At the r2SCAN+rVV10 level, BF13Sn5 (space group P21/c) shows a minimum boron–fluorine bond distance d_min of 1.39 Å and a minimum tin–fluorine bond distance d_min of 2.06 Å.

At the r2SCAN+rVV10 level, Ag2GeSe4Sr (space group Pmn21) shows a minimum germanium–selenium bond distance d_min of 2.34 Å, a minimum silver–selenium bond distance d_min of 2.62 Å and a minimum strontium–selenium bond distance d_min of 3.04 Å.

According to r2SCAN, Al6BaIr (space group P4/mmm) has a minimum iridium–aluminum bond distance d_min of 2.56 Å, a first-neighbor distance r(Al–Al) of 2.66 Å and a minimum barium–aluminum bond distance d_min of 3.36 Å.

At the r2SCAN+rVV10 level, LaSc2Te6Tl3 (space group C2/m) shows a minimum scandium–tellurium bond distance d_min of 2.95 Å, a minimum lanthanum–tellurium bond distance d_min of 3.17 Å and a minimum thallium–tellurium bond distance d_min of 3.33 Å.

According to r2SCAN+U, N2NaNiO6 (space group R-3) has a minimum nitrogen–oxygen bond distance d_min of 1.28 Å, a minimum nickel–oxygen bond distance d_min of 2.07 Å and a minimum sodium–oxygen bond distance d_min of 2.37 Å.

At the r2SCAN+rVV10 level, C14H12N2O3 (space group Cc) shows a minimum hydrogen–oxygen bond distance d_min of 1.00 Å, a minimum carbon–hydrogen bond distance d_min of 1.08 Å, a minimum carbon–oxygen bond distance d_min of 1.24 Å, a first-neighbor distance r(N–N) of 1.26 Å and a first-neighbor distance r(C–C) of 1.38 Å.

At the r2SCAN level, ZrPd6Au2 (space group P42/mnm) shows a minimum zirconium–palladium bond distance d_min of 2.77 Å and a minimum palladium–gold bond distance d_min of 2.78 Å.

According to r2SCAN+rVV10, Ag2BaPa2S7 (space group I4/mmm) has a minimum protactinium–sulfur bond distance d_min of 2.53 Å, a minimum silver–sulfur bond distance d_min of 2.65 Å and a minimum barium–sulfur bond distance d_min of 3.48 Å.